Calculations on the gas-phase dissociation Ni(dmamp)2 → Ni(dmamp) + dmamp (dmamp: 1-dimethylamino-2-methyl-2-propoxo) with r²SCAN-D4//ωB97X-D3(BJ) (remark: not checked against measurements; the double hybrid and the other functionals disagree) yield a bond dissociation energy at 0 K of 4.52 eV.
Calculations on the splitting of a free SiCl2Br2 molecule into neutral SiClBr2 and Cl fragments with r²SCAN-D4//ωB97X-D3(BJ) (remark: not checked against measurements) yield a bond dissociation energy at 0 K of 4.41 eV.